orthorhombic Br1 Cr1 Se1 in #59 / r²SCAN+rVV10 / average volume per atom 23.6 Å3/atom
monoclinic ordered Sc0.25Ga0.75N in #8 / a search for surface states (r²SCAN) (remark: may differ on a face or cut of like energy) / computed surface Eg with a semi-local functional 1.91 eV
Sr23CaZr4O32 in Cmmm / r²SCAN0 / formation energy -3.17 eV per atom
cubic In1 Mg3 N1 in #221, (100)-oriented surface / DFT-r2SCAN / surface formation energy 0.76 J m⁻²
InGe6Se8 in R-3 / r²SCAN+rVV10 / average volume per atom 25.2 Å3/atom
antiperovskite La3AlN in Pm-3m / DFT-PBEsol / shear elastic modulus 45 GPa / elastic modulus (E) 112 GPa
tetragonal Bi1 Ca1 Nd1 in #139 / r²SCAN+rVV10 / formation energy -0.87 eV per atom
hexagonal RhB, (11-23)-oriented surface / DFT-r2SCAN / surface formation energy 2.15 J m⁻²